## tetragonal Li₂TlAlSe₄ (I-4, #82), neutral V(Al), 40-atom cell
r²SCAN results
theoretical largest energy gap near the Fermi level: 0.648 eV
theoretical highest occupied to lowest unoccupied eigenvalue gap: 0.548 eV

## triclinic Pb₅SnSSe₅ (P1, #1), neutral S(Se) (site 3 of 5), 36-atom cell
r²SCAN results
theoretical largest energy gap near the Fermi level: 0.541 eV
theoretical highest occupied to lowest unoccupied eigenvalue gap: 0.541 eV

## B-ditantalum pentoxide
evGW@r²SCAN results
theoretical largest energy gap near the Fermi level: 5.243 eV
theoretical highest occupied to lowest unoccupied eigenvalue gap: 5.243 eV
lab value: Ta2O5 (phase not stated): band gap 3.9 eV

## HfGeO4 (C2/c), Ta substituting for Hf, 1 in 4
HSE results
theoretical largest energy gap near the Fermi level: 3.686 eV
theoretical highest occupied to lowest unoccupied eigenvalue gap: 2.137 eV
total magnetic moment per cell: 1 μB
largest single-site spin moment (m_max): 0.772 μB

## monoclinic Ba₄Bi₂O (P2₁/m, #11), neutral V(Bi) (11-fold site), 28-atom cell
HSE results
theoretical largest energy gap near the Fermi level: 0.262 eV
theoretical highest occupied to lowest unoccupied eigenvalue gap: 0.196 eV
total magnetic moment per cell: 1 μB
largest single-site spin moment (m_max): 0.025 μB

## monoclinic CsKIn₂I₄ (P2/m, #10), neutral Cs(K), 32-atom cell
HSE results
theoretical largest energy gap near the Fermi level: 3.066 eV
theoretical highest occupied to lowest unoccupied eigenvalue gap: 3.066 eV

## hexagonal InGaO₃, Co(Ga), 1 in 8
HSE results
remark: doubtful: the run may have ended in a false, metastable or unconverged electronic or spin state
theoretical largest energy gap near the Fermi level: 2.409 eV
theoretical highest occupied to lowest unoccupied eigenvalue gap: 2.409 eV
total magnetic moment per cell: 2 μB
largest single-site spin moment (m_max): 1.891 μB
lab value: undoped InGaO3 (β-Ga2O3 type, C2/m): band gap 3.3 eV (approximate)

## monoclinic Ba₃In₂P₄ (C2/c, #15)
HSE results
theoretical largest energy gap near the Fermi level: 1.839 eV
theoretical highest occupied to lowest unoccupied eigenvalue gap: 1.839 eV

## RbScGeBr6 (P312)
r²SCAN results
theoretical largest energy gap near the Fermi level: 3.024 eV
theoretical highest occupied to lowest unoccupied eigenvalue gap: 3.024 eV

## 3C-SiC (F-43m)
HSE results
theoretical largest energy gap near the Fermi level: 2.226 eV
theoretical highest occupied to lowest unoccupied eigenvalue gap: 2.226 eV
lab value: band gap 2.23 eV (3C, 300 K)

## tetragonal Fe₄TiSi₃ (P4/mmm, #123)
SCAN0 results
theoretical largest energy gap near the Fermi level: 2.284 eV
theoretical highest occupied to lowest unoccupied eigenvalue gap: 2.284 eV

## tetragonal TiMnO₄ (I-4m2, #119)
r²SCAN results
theoretical largest energy gap near the Fermi level: 0.792 eV
theoretical highest occupied to lowest unoccupied eigenvalue gap: 0.792 eV

## delafossite copper indium oxide (R-3m, #166)
DD-r²SCANH results
theoretical largest energy gap near the Fermi level: 2.275 eV
theoretical highest occupied to lowest unoccupied eigenvalue gap: 2.275 eV

## KAlS2 (C2/c), neutral S vacancy, 32-atom cell
DD-PBE0 results
theoretical largest energy gap near the Fermi level: 4.173 eV
theoretical highest occupied to lowest unoccupied eigenvalue gap: 4.173 eV

## monoclinic Cs₂NaLi₃As₂ (Pm, #6), Hg(Na), 1 in 4
HSE results
theoretical largest energy gap near the Fermi level: 0.422 eV
theoretical highest occupied to lowest unoccupied eigenvalue gap: 0.184 eV
total magnetic moment per cell: 1 μB
largest single-site spin moment (m_max): 0.135 μB

## monoclinic Mg₂HgZnTe₄ (Pm, #6), Bi(Te) (next to 1 Hg, 1 Mg and 2 Zn), 1 in 16
AM05 results
theoretical largest energy gap near the Fermi level: 0.495 eV
theoretical highest occupied to lowest unoccupied eigenvalue gap: 0.000 eV

## trigonal Pb₃Sn₃S₂Se₄ (P-3m1, #164), Al(Sn) (site 1 of 2), 1 in 12
HSE results
theoretical largest energy gap near the Fermi level: 0.291 eV
theoretical highest occupied to lowest unoccupied eigenvalue gap: 0.000 eV

## rhombohedral AgAsO₃ (R-3, #148), neutral Ag(As), 30-atom cell
HSE results
theoretical largest energy gap near the Fermi level: 1.462 eV
theoretical highest occupied to lowest unoccupied eigenvalue gap: 1.462 eV

## tetragonal Cu₃Ga₃SiSe₈ (P-4, #81), Mn(Cu) (site 2 of 2), 1 in 6
HISS results
remark: doubtful: the moment doesn't fit the electron count, so bands are partly filled on this k-mesh
theoretical largest energy gap near the Fermi level: 2.205 eV
theoretical highest occupied to lowest unoccupied eigenvalue gap: 0.000 eV
total magnetic moment per cell: 4.5 μB
largest single-site spin moment (m_max): 4.459 μB

## BaI2O6 (C2/c)
HSE results
theoretical largest energy gap near the Fermi level: 5.013 eV
theoretical highest occupied to lowest unoccupied eigenvalue gap: 5.013 eV

## trigonal HgZn₅Se₂Te₄ (P3, #143), neutral V(Zn) (next to 1 Se and 3 Te), 36-atom cell
r²SCAN-L results
theoretical largest energy gap near the Fermi level: 0.895 eV
theoretical highest occupied to lowest unoccupied eigenvalue gap: 0.000 eV

## trigonal CaAg₂S₂ (P-3m1, #164), Zn(Ag), 1 in 18
r²SCAN results
theoretical largest energy gap near the Fermi level: 1.291 eV
theoretical highest occupied to lowest unoccupied eigenvalue gap: 0.000 eV

## chalcopyrite-type zinc silicon diphosphide, Sb(Si), 1 in 8
HSE results
theoretical largest energy gap near the Fermi level: 1.409 eV
theoretical highest occupied to lowest unoccupied eigenvalue gap: 0.000 eV
lab value: undoped ZnSiP2 (I-42d): band gap 2.2 eV (approximate value)

## tetragonal Y₂GeMoO₈ (I-4, #82), La(Y) (site 2 of 2), 25% La
HSE results
theoretical largest energy gap near the Fermi level: 3.867 eV
theoretical highest occupied to lowest unoccupied eigenvalue gap: 3.867 eV